Calculated properties

* HfF4(100), reaction Hf* + 4 F* + 2 HBr(g) → Hf vacancy + HfF2Br2(g) + 2 HF(g) at a top Hf atom (originally bonded to 6 F), surface unit cell of 1.52 nm²: RPBE//r²SCAN+rVV10 (remark: r2SCAN+rVV10 missed its lab check on which materials etch) overall reaction energy per atom removed 1.25 eV
* YPt2In in P63/mmc: r2SCAN lattice constant a 4.548 Å, lattice constant c 9.019 Å